Simulation summary

Crystal & Space group & System & Functional & Remark & Result \\
\hline
α-quartz SiO2 & P3221 & Al on Si's site next to Ge on Si's site, charge -1, C1 symmetry, atom: the defect's Al, with 4 O as neighbours & DFT-r2SCAN & - & on-site force constant (stiffest axis, with all other atoms held) 34.4 eV/Å²; on-site force constant (middle axis, with all other atoms held) 30.6 eV/Å²; on-site force constant (softest axis, with all other atoms held) 28.4 eV/Å² \\
HfZrO$_{4}$ & Pc & C$_{\mathrm{O}}$, polar orthorhombic phase, Hf and Zr in alternate (001) planes, charge +2, at a 4-fold site of O, C1 symmetry, atom: the defect's C, with 2 O, 1 Hf and 2 Zr as neighbours & DFT-r2SCAN & - & on-site force constant (stiffest axis, with all other atoms held) 27.0 eV/Å²; on-site force constant (middle axis, with all other atoms held) 22.4 eV/Å²; on-site force constant (softest axis, with all other atoms held) 10.7 eV/Å² \\
4H-SiC & - & B$_{\mathrm{C}}$-Si$_{\mathrm{C}}$ associate, 4H polytype, charge +1, C1 symmetry, atom: the defect's B, with 4 Si as neighbours & DFT-r2SCAN & - & on-site force constant (stiffest axis, with all other atoms held) 25.5 eV/Å²; on-site force constant (middle axis, with all other atoms held) 25.3 eV/Å²; on-site force constant (softest axis, with all other atoms held) 9.55 eV/Å² \\
HfO2 & Pca21 & interstitial H, charge +1, C1 symmetry, atom: the defect's H, with 1 O and 2 Hf as neighbours & DFT-r2SCAN & - & on-site force constant (stiffest axis, with all other atoms held) 44.5 eV/Å²; on-site force constant (middle axis, with all other atoms held) 3.33 eV/Å²; on-site force constant (softest axis, with all other atoms held) 2.27 eV/Å²; harmonic zero-point energy with H less that with D 92 meV \\
β-Si$_{3}$N$_{4}$ & P6$_{3}$/m & C$_{\mathrm{i}}$, charge +1, C1 symmetry, atom: the defect's C, with 2 N and 1 Si as neighbours & DFT-r2SCAN & - & on-site force constant (stiffest axis, with all other atoms held) 56.9 eV/Å²; on-site force constant (middle axis, with all other atoms held) 27.3 eV/Å²; on-site force constant (softest axis, with all other atoms held) 8.32 eV/Å² \\
diamond cubic Si & - & N$_{\mathrm{i}}$, charge 0, Cs symmetry, atom: the defect's N, with 3 Si as neighbours & DFT-r2SCAN & - & on-site force constant (stiffest axis, with all other atoms held) 31.9 eV/Å²; on-site force constant (middle axis, with all other atoms held) 23.5 eV/Å²; on-site force constant (softest axis, with all other atoms held) 3.72 eV/Å² \\
sapphire (Al$_{2}$O$_{3}$) & - & Ca$_{\mathrm{Al}}$-H$_{\mathrm{i}}$ associate, charge 0, C1 symmetry, atom: the defect's H, with 1 O as neighbours & DFT-r2SCAN & - & on-site force constant (stiffest axis, with all other atoms held) 40.8 eV/Å²; on-site force constant (middle axis, with all other atoms held) 5.07 eV/Å²; on-site force constant (softest axis, with all other atoms held) 1.52 eV/Å²; harmonic zero-point energy with H less that with D 90 meV \\
sinoite (Si$_{2}$N$_{2}$O) & - & V$_{\mathrm{O}}$-H$_{\mathrm{i}}$ associate, charge +1, Cs symmetry, atom: the defect's H, with 2 Si as neighbours & DFT-r2SCAN & the H fills the vacancy & on-site force constant (stiffest axis, with all other atoms held) 8.39 eV/Å²; on-site force constant (middle axis, with all other atoms held) 2.94 eV/Å²; on-site force constant (softest axis, with all other atoms held) 2.68 eV/Å²; harmonic zero-point energy with H less that with D 58 meV \\
2H-WSe$_{2}$ & - & P$_{\mathrm{Se}}$-H$_{\mathrm{i}}$ associate, 2H polytype, at the measured lattice, charge 0, C3v symmetry, atom: the defect's P, with 1 H and 3 W as neighbours & DFT-r2SCAN & - & on-site force constant (stiffest axis, with all other atoms held) 37.6 eV/Å²; on-site force constant (middle axis, with all other atoms held) 16.7 eV/Å²; on-site force constant (softest axis, with all other atoms held) 16.4 eV/Å² \\
alpha-Ge & - & H$_{\mathrm{i}}$-O$_{\mathrm{i}}$ associate, at the measured lattice, charge +1, C2 symmetry, atom: the defect's H, with 1 O as neighbours & DFT-r2SCAN & - & on-site force constant (stiffest axis, with all other atoms held) 42.7 eV/Å²; on-site force constant (middle axis, with all other atoms held) 4.34 eV/Å²; on-site force constant (softest axis, with all other atoms held) 0.30 eV/Å²; harmonic zero-point energy with H less that with D 84 meV \\
monoclinic ZrO$_{2}$ & - & C$_{\mathrm{O}}$-Nb$_{\mathrm{Zr}}$ associate, charge -1, at a 4-fold site of O, C1 symmetry, atom: the defect's C, with 1 Nb, 3 Zr and 3 O as neighbours & DFT-r2SCAN & - & on-site force constant (stiffest axis, with all other atoms held) 30.2 eV/Å²; on-site force constant (middle axis, with all other atoms held) 15.8 eV/Å²; on-site force constant (softest axis, with all other atoms held) 13.4 eV/Å² \\
beta-Ga$_{2}$O$_{3}$ & C2/m & C$_{\mathrm{O}}$, charge -2, at a 4-fold site of O, Cs symmetry, atom: the defect's C, with 4 Ga as neighbours & DFT-r2SCAN & - & on-site force constant (stiffest axis, with all other atoms held) 34.5 eV/Å²; on-site force constant (middle axis, with all other atoms held) 22.9 eV/Å²; on-site force constant (softest axis, with all other atoms held) 19.4 eV/Å² \\